formula & space group & system & theory & remark & result \\
\hline
BaSrWAlO$_6$ & No. 216 & - & r2SCAN & - & formation energy per atom -2.9 eV/atom \\
BaCaIr$_2$Ge$_6$ & No. 38 & - & HSE06 & - & formation energy per atom -0.5 eV/atom \\
Mg$_2$ZrTi$_3$O$_{10}$ & No. 8 & - & r2SCAN & doubtful & electron effective mass m* 2.75 m_e \\
TaH & No. 66 & - & PET-OMAD-S (machine-learned potential) & - & compression modulus 219 GPa \\
ZrMoN$_2$ & No. 149 & - & PBEsol & - & formation energy per atom -1.1 eV/atom \\
In$_2$AlN$_3$ & No. 164 & (0001) biaxial strain, ε = -0.8% & CHGNet 0.3.0 (machine-learned potential) & - & total energy per atom referenced to zero strain 1.279 meV atom⁻¹; mean in-plane normal stress in the tension-positive convention -2.082 GPa \\
V$_2$Se$_2$BrCl & No. 6 & - & HSE06+D3(BJ) & - & maximum local spin moment 2.030 μB \\
α-AgGaO$_2$ & - & under uniaxial strain of +2% in the [11$\bar{2}$0] direction, other dimensions fixed & PBEsol & - & total energy per atom referenced to zero strain 3.452 meV atom⁻¹; stress along the uniaxial loading direction (positive for tension) 4.520 GPa \\
Sn$_2$Ge$_3$Se$_6$ & No. 5 & - & PET-MAD-S 1.6 (machine-learned potential) & - & mean atomic volume 26 A^3/atom \\
TiSiO$_4$ & No. 65 & - & HSE06 & - & electron effective mass m* 0.87 m_e \\
Rb2CaCl2I2 & I4/mmm & +2% biaxial strain in the (001) plane, other dimensions held & PET-MAD-S 1.6 (machine-learned potential) & - & total energy per atom referenced to zero strain 4.542 meV atom⁻¹; mean in-plane normal stress in the tension-positive convention 0.892 GPa \\
Ba$_3$SiO & No. 74 & - & PET-OMAD-S (machine-learned potential) & without LO-TO splitting & highest optical phonon frequency at Γ 314 1/cm \\